Calculated properties

r²SCAN+rVV10 run on 2H-MoSe2 (P63/mmc) substitutionally doped with chlorine to 6.7×10²⁰ cm⁻³ (2.08% of the selenium sites), charge-neutral periodic doped supercell of the layered bulk, at the pristine r2SCAN+rVV10 lattice parameters (remark: not checked against measurements; rough, as the carriers share unlike valleys) finished: mean normal strain (ε_xx + ε_yy + ε_zz)/3 on freeing the cell = -0.122 %, relative c-axis expansion expected on cell optimization = -0.181 %, in-plane lattice strain (⊥ c) on relaxing the cell = -0.093 %, linear lattice dilation per unit dopant density = -1.82 Å³, calculated energy gap change attributable purely to doping-induced lattice strain = -0.007 eV
r²SCAN run on InGaZnO4 (space group R3m) with 4% Al substitution on the Zn sublattice (4.9×10²⁰ cm⁻³), Ga and Zn ordered into distinct layers, neutral dopants in a periodic supercell, r2SCAN lattice constants of the pristine crystal (remark: not checked against measurements) finished: mean normal strain (ε_xx + ε_yy + ε_zz)/3 on freeing the cell = 0.008 %, relative c-axis expansion expected on cell optimization = -0.037 %, in-plane lattice strain (⊥ c) on relaxing the cell = 0.031 %, linear lattice dilation per unit dopant density = 0.16 Å³, calculated energy gap change attributable purely to doping-induced lattice strain = 0.000 eV